First-principles data

Al3 As2 B3 P4 [P3m1], neutral As on the B site (As_B) (next to 3 As and 1 P), 48-atom cell by r²SCAN -> average nearest-neighbor outward relaxation at the defect site 0.304 Å, max. displacement of host atoms 0.340 Å
C1 Hf1 N2 Zr3 [C2] by r²SCAN -> lattice parameter a 6.481 Å, b-axis length 9.341 Å, c-axis lattice parameter 4.584 Å, ρ_calc 8.321 g cm⁻³, average nearest-neighbor distance ⟨dNN⟩ 2.250 Å, average distance between C and its 6 nearest neighbours 2.310 Å
Ba1 Ni3 Zn2 [P6/mmm] by vdW-DF3-opt1 -> electronic DOS in a window of about ±0.4 eV centered on the Fermi energy 0.499 states/eV per atom
O5 P1 V1 Zn1 [C2/c], neutral vacancy on the Zn sublattice (v_Zn), 32-atom cell by r²SCAN (remark: doubtful) -> calculated maximum bandgap in the neighbourhood of the Fermi energy 1.304 eV
C3 N5 Ta3 W5 [Pm] by r²SCAN -> lattice parameter a 7.567 Å, b-axis length 3.330 Å, c-axis lattice parameter 7.980 Å
Ca5Ag4Zn, (101) film, about 7 Å thick ({510} on the underlying cubic axes), with Cu for the outermost Ag by N12 -> calculated Eg 0.00 eV
Sr3SmRhO6 [R-3c], Pd substituting for Rh, 1 in 4 by GGA-PBEsol -> calculated E_gap (HOMO-LUMO) 0.000 eV
CaZr4Zn5 [P4/mmm] by HSE (remark: doubtful: it includes the strain energy of another functional's geometry) -> E_form -0.25 eV atom⁻¹